DFT results

With DFT (LDA), we obtain for ReWSe₃Te (P3m1, trigonal) a density of states within about 0.2 eV of the Fermi level of 0.405 states/eV per atom.

With WC, we obtain for FeNi₄ (Immm, orthorhombic) ((100)-plane biaxial strain: +1.5%) a density of states within about 0.2 eV of the Fermi level of 1.200 states/eV per atom, a spin polarisation near the Fermi level of -72.85 % and a largest spin moment on one atom of 2.721 μB.

Calculations on ZrAuCd₂ (P4/mmm, tetragonal) with optB88-vdW yield a density of states within about 0.2 eV of the Fermi level of 0.860 states/eV per atom and a mean Fermi velocity of 4.200 10⁵ m/s.

With r2SCAN+SOC, we obtain for MnNb (Pm-3m) a density of states within about 0.2 eV of the Fermi level of 0.300 states/eV per atom.

Calculations on SrMgZnSi₂ (I4̄m2, tetragonal) with hybrid DFT (HSE06) yield a density of states within about 0.2 eV of the Fermi level of 0.130 states/eV per atom, a shear modulus (Hill average) of 45.70 GPa, a Young's modulus (Hill average) of 109.6 GPa, an elastic constant C11 of 123.0 GPa, an elastic constant C12 of 25.91 GPa and an elastic constant C13 of 31.22 GPa.

With DFT (r2SCAN), we obtain for CaLaPdCu (F4̄3m, cubic) a density of states within about 0.2 eV of the Fermi level of 0.628 states/eV per atom, a mean Fermi velocity of 5.230 10⁵ m/s, a shear modulus (Hill average) of 23.69 GPa, a Young's modulus (Hill average) of 62.80 GPa, an elastic constant C11 of 93.75 GPa and an elastic constant C12 of 42.95 GPa.

With DFT (PBEsol), we obtain for Ca₂Cu₂In (Immm, orthorhombic) a density of states within about 0.2 eV of the Fermi level of 0.454 states/eV per atom.

With WC, we obtain for V₈Pd (I4/mmm, tetragonal) a density of states within about 0.2 eV of the Fermi level of 1.043 states/eV per atom.

Calculations on Ba2Ag3In (Cm) with DFT (PBEsol) yield a density of states within about 0.2 eV of the Fermi level of 0.601 states/eV per atom, a shear modulus (Hill average) of 14.40 GPa, a Young's modulus (Hill average) of 38.57 GPa, a Drude plasma energy (mean over directions) of 2.647 eV, a resistivity times mean free path, ρλ (mean over directions) of 30.87 10⁻¹⁶ Ω m² and a Poisson's ratio (Hill average) of 0.339.

With DFT (PBEsol), we obtain for AlTlBi2 (I-42d) a density of states within about 0.2 eV of the Fermi level of 0.112 states/eV per atom.

With DFT (r2SCAN), we obtain for CoSn₂ (Fm3̄m, cubic) ((001) in-plane biaxial strain of +1%, no out-of-plane cell relaxation) a density of states within about 0.2 eV of the Fermi level of 0.573 states/eV per atom, a mean Fermi velocity of 5.762 10⁵ m/s, an energy relative to the unstrained cell of 2.812 meV/atom and a mean in-plane stress, positive in tension of 2.297 GPa.

With DFT (PBEsol), we obtain for InAl₂NAs₂ (Imm2, orthorhombic) a density of states within about 0.2 eV of the Fermi level of 0.015 states/eV per atom, a shear modulus (Hill average) of 42.85 GPa, a Young's modulus (Hill average) of 110.4 GPa, a Poisson's ratio (Hill average) of 0.288, a longitudinal speed of sound in a polycrystal of 5.533 km/s and a transverse speed of sound in a polycrystal of 3.019 km/s.

With OFR2, we obtain for LaPdZnSi₂ (I4̄m2, tetragonal) (at the lattice parameters of LaPdZnGe₂) a density of states within about 0.2 eV of the Fermi level of 0.255 states/eV per atom.

With r2SCAN+SOC, we obtain for CaIn₂GaAl (I4̄m2, tetragonal) a density of states within about 0.2 eV of the Fermi level of 0.221 states/eV per atom.

Calculations on HfTi₂MoN₄ (P3m1, trigonal) with revTPSS yield a density of states within about 0.2 eV of the Fermi level of 0.563 states/eV per atom.

Calculations on Sn3InN (Pm-3m) with hybrid DFT (HSE06) yield a density of states within about 0.2 eV of the Fermi level of 0.412 states/eV per atom.